HSEsol gives NbS2Cl2 [C2/m] a formation enthalpy of -1.2 eV atom⁻¹.